First-principles data

[DFT-r2SCAN] In2Zn3N4 (space group P42/nmc, No. 137): mass density = 6.63 g/cc, cohesive energy of the solid = 3.05 eV atom⁻¹, electronic density of states at the Fermi level N(EF) = 0.01 per eV per atom
[DFT-r2SCAN] CuSiO (space group C222, No. 21): mass density = 4.27 g/cc, decomposition energy (negative if stable) = 93 meV per atom, cohesive energy of the solid = 5.25 eV atom⁻¹, electronic density of states at the Fermi level N(EF) = 0.13 per eV per atom
[DFT-r2SCAN] Cr2Zn5N7 (space group Cc, No. 9): mass density = 5.56 g/cc, decomposition energy (negative if stable) = 36 meV per atom, cohesive energy of the solid = 3.68 eV atom⁻¹, electronic density of states at the Fermi level N(EF) = 0.12 per eV per atom
[DFT-r2SCAN] YGa3N4 (space group P63/mmc): mass density = 5.81 g/cc, decomposition energy (negative if stable) = 319 meV per atom, cohesive energy of the solid = 4.63 eV atom⁻¹
[r²SCAN+rVV10] TaCrScO7 (space group C2/m, No. 12): mass density = 4.60 g/cc, decomposition energy (negative if stable) = 135 meV per atom, cohesive energy of the solid = 6.29 eV atom⁻¹
[r²SCAN+rVV10] NbZrAg3S5 (space group Cc, No. 9): mass density = 5.61 g/cc, decomposition energy (negative if stable) = 21 meV per atom, cohesive energy of the solid = 4.70 eV atom⁻¹, electronic density of states at the Fermi level N(EF) = 0.12 per eV per atom
[DFT-r2SCAN] CuSi2 (space group Fm-3m, No. 225): mass density = 4.50 g/cc, decomposition energy (negative if stable) = 287 meV per atom, cohesive energy of the solid = 4.16 eV atom⁻¹, electronic density of states at the Fermi level N(EF) = 0.31 per eV per atom
[r²SCAN+rVV10] SnTeO4 (space group C2/c, No. 15): mass density = 7.06 g/cc, decomposition energy (negative if stable) = 134 meV per atom, cohesive energy of the solid = 4.31 eV atom⁻¹
[r²SCAN+rVV10] PdReP2 (space group P21/c, No. 14): mass density = 10.05 g/cc, decomposition energy (negative if stable) = 28 meV per atom, cohesive energy of the solid = 5.32 eV atom⁻¹, electronic density of states at the Fermi level N(EF) = 0.09 per eV per atom
[DFT-r2SCAN] PdCuAgO2 (space group C2/m, No. 12): mass density = 8.14 g/cc, decomposition energy (negative if stable) = 198 meV per atom, cohesive energy of the solid = 3.68 eV atom⁻¹, electronic density of states at the Fermi level N(EF) = 0.04 per eV per atom
[r²SCAN+rVV10] NaCdBi (space group F-43m): mass density = 6.74 g/cc, cohesive energy of the solid = 1.96 eV atom⁻¹, electronic density of states at the Fermi level N(EF) = 0.011 per eV per atom
[DFT-r2SCAN] cesium strontium iodide (CsSrI3) (space group Pnma, No. 62): mass density = 4.33 g/cc, decomposition energy (negative if stable) = 35 meV per atom, cohesive energy of the solid = 3.13 eV atom⁻¹; vs experiment: CsSrI3 (Cmcm): density 4.25 g/cm³ (single crystal, Eu-doped)
[r²SCAN+U] ScTi3O6 (space group C2/m): mass density = 4.11 g/cc, decomposition energy (negative if stable) = 18 meV per atom
[r²SCAN+rVV10] VSbF8 (space group C2/m, No. 12): mass density = 4.31 g/cc, decomposition energy (negative if stable) = 113 meV per atom, cohesive energy of the solid = 4.19 eV atom⁻¹
[r²SCAN+rVV10] Al3LaTe6 (space group P4/ncc, No. 130): mass density = 4.92 g/cc, decomposition energy (negative if stable) = 12 meV per atom, cohesive energy of the solid = 3.90 eV atom⁻¹
[DFT-r2SCAN] HfY2CaSe6 (space group C2/m, No. 12): mass density = 5.23 g/cc, cohesive energy of the solid = 5.15 eV atom⁻¹